Calculated properties

Formula & Symmetry & Case & Functional & Remark & Electron affinity [eV] & observed \\
\hline
rhombohedral NaHS(11$\bar{2}$0) surface & R3m & film 15.5 angstroms in thickness & r²SCAN & - & 1.80 & - \\
beta-CuRbC$_2$(110) surface & - & film 6.3 angstroms in thickness & r²SCAN & - & 2.26 & - \\
In$_2$TeSe & - & neutral Te$_{Se}$ defect in a sheet, cell size N$_{atoms}$ = 36 & HSE12s & doubtful & 4.18 & - \\
Hf3S4SeTe & Cm & sheet, 2 layers & vdW-DF3-opt2 & doubtful & 5.25 & - \\
rhombohedral Ga$_4$BAs$_4$Sb(11$\bar{2}$0) surface & R3m & film 7.9 angstroms in thickness & HISS & - & 3.89 & - \\
trigonal GaTeSiAs & P3m1 & isolated sheet, 1-layer & GAM & doubtful & 4.04 & - \\
Rb2CrCl4 & I4/mmm & (100) surface, 5.0 Å film & HSE12s & - & 2.35 & - \\
tetragonal ZnCu$_2$I$_4$(101) surface & I$\bar{4}$2m & film 21.3 angstroms in thickness & MS-PBEl & - & 3.15 & - \\
InAl3As3Sb & Cm & (010) surface, 8.3 Å film & LDA & - & 4.18 & - \\
monoclinic Ga$_4$Se$_3$S & C2/m & isolated sheet, N = 2 layers & r²SCAN-L & - & 3.77 & - \\
monoclinic Sr$_5$N$_2$Se$_2$(110) surface & C2/m & film 9.2 angstroms in thickness & HSEsol & - & 2.58 & - \\
monoclinic AlInS$_3$ & C2/m & isolated sheet, N = 2 layers & r²SCAN+D3(BJ)-ATM & - & 5.14 & - \\
Mg3MoN4 & C2/m & (001) surface, 12.1 Å film & HISS & - & 1.56 & - \\
monoclinic NbBi$_2$NaO$_6$(010) surface & P2$_1$/c & film 6.0 angstroms in thickness & PBEsol & - & 3.06 & - \\
trigonal Ca$_2$BaP$_2$(10$\bar{1}$1) surface & P$\bar{3}$m1 & film 14.5 angstroms in thickness & HISS & - & 1.36 & - \\
trigonal Al$_2$Mg$_2$S$_3$Te$_2$ & P$\bar{3}$m1 & isolated sheet, 1-layer & rVV10 & - & 3.00 & - \\
tetragonal CaSrTe$_4$(100) surface & P4/nbm & film 3.4 angstroms in thickness & sX-LDA & - & 3.99 & - \\
tetragonal TaFr$_2$OCl$_5$(100) surface & I4mm & film 3.5 angstroms in thickness & PBEsol & - & 3.60 & - \\
trigonal TlNO$_2$(10$\bar{1}$0) surface & P3$_1$21 & film 11.1 angstroms in thickness & PBEsol & - & 3.82 & - \\
In2Al3P3Sb2 & R3m & (11-20) surface, 6.2 Å film & PBEsol & - & 4.91 & - \\
tetragonal Cd$_2$SPo(110) surface & I$\bar{4}$2d & film 6.7 angstroms in thickness & PBEsol & - & 3.99 & - \\
monoclinic GaIn$_2$P$_2$Sb(010) surface & Cm & film 4.2 angstroms in thickness & HSE06 & - & 3.36 & - \\
monoclinic SnZr$_2$Hf$_2$S$_{10}$ & C2/m & isolated sheet, N = 2 layers & TM & - & 5.50 & - \\
Mo$_2$Te$_2$SeS & - & isolated sheet & r²SCAN & doubtful & 4.01 & - \\
Pb3SnSe4 & I4/mmm & (100) surface, 12.1 Å film & LDA & - & 3.76 & - \\
monoclinic MoTiS$_4$ & Cm & isolated sheet, 1-layer & LDA & - & 6.23 & - \\
monoclinic AlScY$_2$O$_6$(010) surface & P2$_1$/c & film 5.5 angstroms in thickness & r²SCAN & - & 2.27 & - \\
Cu2O & Pn-3m & (311) surface, 7.6 Å film & r²SCAN & - & 5.19 & Cu2O (Pn-3m): electron affinity = 3.1 eV (approximate value) \\
Li5NBr2 & Immm & (010) surface, 6.0 Å film & r²SCAN & - & 1.89 & - \\
ScSe$_2$ & - & Zr$_{Sc}$ defect in a sheet, on 1 of 12 sublattice sites & SOGGA & - & 4.95 & - \\
orthorhombic InNa$_5$O$_4$(100) surface & Pmmn & film 11.0 angstroms in thickness & LDA & - & 2.85 & - \\
orthorhombic Bi$_2$CdCa$_2$(100) surface & Cmc2$_1$ & film 9.5 angstroms in thickness & HSE03+SOC & - & 3.55 & - \\